DFT results

Calculations on Ti4Rh3Au5 in C2/m with r2SCAN yield a density of 12.99 g/cm³, a mean distance to the nearest neighbour of 2.689 Å, a lattice constant a of 8.005 Å, a lattice constant b of 8.008 Å, a lattice constant c of 6.248 Å and a β of the conventional cell of 108.6 °.

Calculations on Cd2ZnS3 in Imm2 with PBEsol+D3(BJ) yield a calculated smallest direct gap of 1.197 eV.

Calculations on ordered Zn2AsI0.5Br0.5 in I-4 (+1.6% biaxial strain parallel to (100), zero out-of-plane strain) with r2SCAN (remark: without LO-TO splitting) yield a highest zone-center phonon of 289 cm-1.

Calculations on HfPt3 in Pm-3m (in the unit cell of VPt3) with HSE06 yield a calculated band gap of 0.00 eV.

With r2SCAN, we obtain for Zr3AlC2 in P63/mmc (in the unit cell of Ti3AlC2) a density of states within about 0.4 eV of the Fermi level of 0.368 states/eV per atom.

With HSE06, we obtain for ScSnTe in P4/nmm ((001) biaxial strain, ε = +0.5%) a calculated band gap of 0.00 eV.

Calculations on Cu2PS4 in I-42m (+2.4% biaxial strain in the (001) plane) with r2SCAN yield a volume of 19.6 Å³/atom.

With r2SCAN, we obtain for ordered Zr1.5Ti0.5BiSb in P3m1 a density of states within about 0.2 eV of the Fermi level of 0.435 states/eV per atom.

With GFN1-xTB (tight binding), we obtain for Ga5P3As2 in Imm2 a lowest optical phonon at the zone centre (negative if imaginary) of 59.49 cm⁻¹.

Calculations on Li2RbPSe3S in Cm with PBEsol yield a bulk modulus of 26 GPa.

With PBEsol, we obtain for ordered CsSbS0.5Te1.5 in P1 a calculated band gap of 1.08 eV.

Calculations on Zn2GaPN4 in I-4 with AM05 yield a hole mass (harmonic mean over directions) of 0.979 m_e.

Calculations on CaC2N2Se2 in C2/c (+1.2% [010] uniaxial strain) with r2SCAN yield a volume of 19.0 Å³/atom.

Calculations on InSnF5 in Immm (+1.5% biaxial strain parallel to (001), zero out-of-plane strain) with AM05 yield a calculated band gap of 1.68 eV.

With PET-OMAD-S (machine-learned potential), we obtain for Pb3Sn2S4Se in R3m a volume of 25.4 Å³/atom.

With revM11, we obtain for Mo2S3Se in P3m1 a calculated smallest direct gap of 5.631 eV.